DFT results

| Formula | Space group | Theory | Lightness (L*) | a* coordinate in CIELAB color space | CIE 1976 b* coordinate | Chroma C* |
|---|---|---|---|---|---|---|
| Y8SiSe3S4 | R-3m | r2SCAN meta-GGA | 60 | 2 | 10 | 11 |
| Zr-Nb-In compound ZrNbIn$_{2}$ | No. 123 | r2SCAN meta-GGA | 73 | 3 | 2 | 4 |
| TiCuAl2 | P4/mmm | r2SCAN meta-GGA | 74 | -4 | 3 | 5 |
| Ru-Ag-Zn compound RuAgZn$_{2}$ | No. 123 | r2SCAN meta-GGA | 73 | 5 | 3 | 5 |
| Y-Ir-Zn compound Y$_{3}$IrZn$_{3}$ | No. 12 | r2SCAN meta-GGA | 78 | 0.00 | 6 | 6 |
| La-Rh-Ir-In compound La$_{6}$RhIrIn$_{2}$ | No. 148 | r2SCAN meta-GGA | 79 | 0.00 | 6 | 6 |
| hafnium rhodium aluminum boride Hf$_{2}$Rh$_{5}$AlB$_{2}$ | No. 127 | r2SCAN meta-GGA | 75 | 0.00 | 5 | 5 |
| La-Pd-Sn compound La$_{2}$Pd$_{3}$Sn$_{2}$ | No. 12 | r2SCAN meta-GGA | 77 | 2 | 2 | 3 |